InGa2As3 in I-4m2, (100) surface, 10.4 Å film
functional: DFT-PBE
ionization potential: 4.84 eV